Calculated properties

An O atom (neighbours Zn at 1.92 Å (which has 3 O), Zn at 2.02 Å (4 O), Zn at 2.11 Å (4 O), In at 2.12 Å (5 O); 3.0 Å from the defect) at an O vacancy holding one H (charge +1; as H on metal; the missing O was bonded to 1 Ga and 2 Zn; nearest metals Ga at 1.8 Å, Zn at 2.1 Å, Zn at 2.8 Å, In at 3.1 Å and Ga at 3.7 Å) in low-density amorphous InGaZnO4 (4.75 g/cm³) was studied in r²SCAN ΔSCF (remark: not checked against measurements; a learned potential made the glass; without the cell's charged background, about 0.2 eV higher per unit of positive charge), where its O 1s core-level shift (CLS) from the mean O binding energy in the pristine film equals 0.29 eV.